Simulation summary

formula  space group  functional  surface energy [J/m²]
Ti<sub>5</sub>Zn<sub>2</sub>Al(104) surface  No. 123  DFT-r2SCAN  1.88